Calculated properties

With r²SCAN+rVV10, we obtain for the band of the symmetric C-H stretch of CH3 bonded to C (one mode per cell) at the reacting site after the step Hf-O-H* + ZnEt2 → Hf-O-ZnEt* + C2H6 (earlier: HfCl4 binds at O-H and loses Cl as HCl, then H2O replaces the grafted group's Cl with OH, releasing HCl (three times)) on α-cristobalite SiO$_{2}$(101) surface with 4.9 single silanol groups per nm² (in-plane cell area of 1.6 nm²) (remark: not checked against measurements; the product may have lower forms) an infrared intensity (per cell, field normal to the surface) of 5.1 km/mol.

Calculations on the band of the Si-O stretch of OH bonded to Si (mixed with the bend of OH bonded to Si; motion of the slab's own bonds; the higher in wavenumber of 2 such; one mode per cell) at the reacting site after the step H2O(g) → OH* + H* (at the two atoms of one dimer (bare Si and bare Ge)) on Si(001)-(2×1) slab with the remaining surface sites passivated by hydrogen (in-plane cell area of 2.4 nm²) with DFT-PBEsol (remark: not checked against measurements; the product may have lower forms) yield an infrared intensity (per cell, field normal to the surface) of 0.0 km/mol.